compound & symmetry & case & functional & remark & net spin magnetic moment per cell [μB] & largest single-site spin moment (m_max) [μB] \\
\hline
ordered In0.5Ga0.5N & Pmc2_1 & V_Ga^0 defect, cell size N_atoms = 32 & GGA-PBE & - & 3 & 0.485 \\
ordered Ga0.5Al0.5N & R3m & C_N defect (next to 1 Al and 3 Ga), sublattice concentration 1/14 & GGA-PBE & doubtful: the moment doesn't fit the electron count, so bands are partly filled on this k-mesh & 0.786 & 0.162 \\
K5Te3 & P-1 & Bi_Te defect (10-fold site), sublattice concentration 1/12 & PBE0 & doubtful & 3 & 0.706 \\
NbTaO5 & Pmc2_1 & N_O defect (site 1 of 5), with 10% nitrogen & GGA-PBE & - & 1 & 0.617 \\